Simulation summary

[r2SCAN] a-InGaZnO4 (cooling rate 270 K/ps), In atom (bonded to 5 O; to 6 O without the defect; 2.54 Å from the defect) at an O vacancy (charge 0; the missing O was bonded to 2 In and 1 Ga; nearest metals Ga at 1.7 Å, In at 2.0 Å, In at 2.5 Å, Zn at 2.9 Å and In at 3.0 Å) (remark: such values missed their lab check, which had only other elements; a learned potential made the glass): ¹¹⁵In C_Q = 274 MHz, asymmetry η_Q of the quadrupole coupling tensor = 0.76